Computed values

* TiSi<sub>2</sub> (Cmcm, no. 63), gallium diffusion via vacancies, substituting for Si, with an Si vacancy partner, cell setting a < c < b: optB86b-vdW on r²SCAN geometries (remark: not checked against measurements) impurity–vacancy binding energy (positive if attractive) -0.06 eV
* IrO<sub>2</sub> (P4<sub>2</sub>/mnm, no. 136), lanthanum diffusion via vacancies, Ir-site substitutional–vacancy pair, vacancy also on the Ir site: optB86b-vdW on r²SCAN geometries (remark: not checked against measurements; a structure wasn't relaxed in its final electronic state; the host rearranges differently round the pair and the lone vacancy) impurity–vacancy binding energy (positive if attractive) 1.21 eV
* MoP (P-6m2), Y migration by the vacancy mechanism, on Mo's site, paired with a vacancy of Mo: optB86b-vdW on r²SCAN geometries (remark: not checked against measurements; a structure wasn't relaxed in its final electronic state) impurity–vacancy binding energy (positive if attractive) 0.21 eV
* ZrSi<sub>2</sub> (Cmcm, no. 63), gallium diffusion via vacancies, Si-site substitution with a V_Si partner, c < a < b setting: r²SCAN (remark: not checked against measurements) impurity–vacancy binding energy (positive if attractive) -0.09 eV
* TiTaN2 (I41/amd), Rh migration by the vacancy mechanism, an ordered alloy, on N's site, paired with a vacancy of N: optB86b-vdW on r²SCAN geometries (remark: not checked against measurements) impurity–vacancy binding energy (positive if attractive) 0.54 eV
* AlSc (Pm-3m, no. 221), magnesium diffusion via vacancies, Al-site substitutional–vacancy pair, vacancy also on the Al site: RPBE on r²SCAN geometries (remark: not checked against measurements) impurity–vacancy binding energy (positive if attractive) 0.01 eV
* NbB2 (P6/mmm), Au migration by the vacancy mechanism, on Nb's site, paired with a vacancy of Nb: r²SCAN (remark: not checked against measurements; the ideal crystal is unstable in this method) impurity–vacancy binding energy (positive if attractive) 1.02 eV
* TiN (Fm-3m, no. 225), bismuth diffusion via vacancies, Ti-site substitutional–vacancy pair, vacancy also on the Ti site: optB86b-vdW on r²SCAN geometries (remark: not checked against measurements) impurity–vacancy binding energy (positive if attractive) 0.48 eV
* IrSi (Pnma, no. 62), aluminum diffusion via vacancies, replacing silicon, paired with a silicon vacancy, b the shortest and c the longest axis: r²SCAN (remark: not checked against measurements) impurity–vacancy binding energy (positive if attractive) 0.10 eV
* TiC (Fm-3m, no. 225), rhodium diffusion via vacancies, Ti-site substitutional–vacancy pair, vacancy also on the Ti site: r²SCAN (remark: not checked against measurements) impurity–vacancy binding energy (positive if attractive) 0.87 eV
* Ru2Al3 (I4/mmm), Os migration by the vacancy mechanism, on Ru's site, paired with a vacancy of Ru: RPBE on r²SCAN geometries (remark: not checked against measurements) impurity–vacancy binding energy (positive if attractive) 0.02 eV
* MoN (Pnma), Zr migration by the vacancy mechanism, on Mo's site, paired with a vacancy of Mo, axes b < c < a: RPBE on r²SCAN geometries (remark: not checked against measurements; the perfect host can distort, which makes this less sure; a structure wasn't relaxed in its final electronic state) impurity–vacancy binding energy (positive if attractive) 0.54 eV
* Al<sub>2</sub>Au (Fm-3m, no. 225), antimony diffusion via vacancies, Al-site substitutional–vacancy pair, vacancy also on the Al site: optB86b-vdW on r²SCAN geometries (remark: not checked against measurements) impurity–vacancy binding energy (positive if attractive) 0.55 eV
* Al<sub>3</sub>Ni<sub>2</sub> (P-3m1, no. 164), gold diffusion via vacancies, Ni-site substitutional–vacancy pair, vacancy also on the Ni site: RPBE on r²SCAN geometries (remark: not checked against measurements) impurity–vacancy binding energy (positive if attractive) 0.13 eV
* V<sub>2</sub>N (P-31m, no. 162), molybdenum diffusion via vacancies, V-site substitutional–vacancy pair, vacancy also on the V site: optB86b-vdW on r²SCAN geometries (remark: not checked against measurements) impurity–vacancy binding energy (positive if attractive) 0.22 eV
* AlIr (Pm-3m, no. 221), hafnium diffusion via vacancies, initial configuration Hf on Ir site plus V(Ir), ground-state pair has Hf shifted to the Al site: r²SCAN (remark: not checked against measurements; the ideal crystal is unstable in this method; may not be converged with the cell's size; the host rearranges differently round the pair and the lone vacancy) impurity–vacancy binding energy (positive if attractive) 0.60 eV
* RuSi (Pm-3m, no. 221), manganese diffusion via vacancies, Si-site substitutional–vacancy pair, vacancy also on the Si site: optB86b-vdW on r²SCAN geometries (remark: not checked against measurements; may not be converged with the cell's size) impurity–vacancy binding energy (positive if attractive) -0.04 eV
* AlOs (Pm-3m, no. 221), tantalum diffusion via vacancies, initial configuration Ta on Os site plus V(Os), ground-state pair has Ta shifted to the Al site: r²SCAN (remark: not checked against measurements; the host rearranges differently round the pair and the lone vacancy) impurity–vacancy binding energy (positive if attractive) 1.04 eV
* Mo2C (Pbcn), Re migration by the vacancy mechanism, on Mo's site, paired with a vacancy of Mo, axes a < c < b: RPBE on r²SCAN geometries (remark: not checked against measurements) impurity–vacancy binding energy (positive if attractive) 0.22 eV
* TaN (P-62m), Y migration by the vacancy mechanism, on Ta's site, paired with a vacancy of Ta: RPBE on r²SCAN geometries (remark: not checked against measurements; may not be converged with the cell's size) impurity–vacancy binding energy (positive if attractive) -0.31 eV
* VN (P-6m2), Ir migration by the vacancy mechanism, on V's site, paired with a vacancy of V: optB86b-vdW on r²SCAN geometries (remark: not checked against measurements) impurity–vacancy binding energy (positive if attractive) 0.78 eV
* AlTa<sub>2</sub>C (P6<sub>3</sub>/mmc, no. 194), palladium diffusion via vacancies, Al-site substitutional–vacancy pair, vacancy also on the Al site: r²SCAN (remark: not checked against measurements) impurity–vacancy binding energy (positive if attractive) -0.20 eV
* HfN (Fm-3m, no. 225), chromium diffusion via vacancies, Hf-site substitutional–vacancy pair, vacancy also on the Hf site: optB86b-vdW on r²SCAN geometries (remark: not checked against measurements) impurity–vacancy binding energy (positive if attractive) 0.28 eV
* ZrB<sub>2</sub> (P6/mmm, no. 191), bismuth diffusion via vacancies, Zr-site substitutional–vacancy pair, vacancy also on the Zr site: optB86b-vdW on r²SCAN geometries (remark: not checked against measurements; may not be converged with the cell's size) impurity–vacancy binding energy (positive if attractive) 0.51 eV